When monoclinic GeSiS3 in No. 14 is calculated with r2SCAN+rVV10, the Ge-projected mean phonon frequency is 123 1/cm, the Si-projected mean phonon frequency is 390 1/cm and the S-projected mean phonon frequency is 252 1/cm.
We ran r2SCAN on orthorhombic EuIrGe2 in No. 63 and found that its Eu-projected mean phonon frequency is 86 1/cm, its Ir-projected mean phonon frequency is 116 1/cm and its Ge-projected mean phonon frequency is 161 1/cm.
When norbergite-type Fe3BO6 is calculated with r2SCAN+U, the Fe-projected mean phonon frequency is 252 1/cm, the B-projected mean phonon frequency is 790 1/cm and the O-projected mean phonon frequency is 488 1/cm.
We ran r2SCAN+U+rVV10 on O1-nickel dioxide and found that its Ni-projected mean phonon frequency is 378 1/cm and its O-projected mean phonon frequency is 533 1/cm.